H in place of one Si atom 4.2 Å below the Ru/Si-terminated CsCl-type RuSi(110) surface, H sits at the side of the vacancy, whose formation is included by rev-vdW-DF2 => signed vertical distance of H above the clean slab's top atoms -3.77 Å, H displacement from the ideal lattice site 0.96 Å, r(H–nearest Ru) 1.73 Å, Bader charge on H -0.09 e, largest atomic displacement in the host lattice 0.12 Å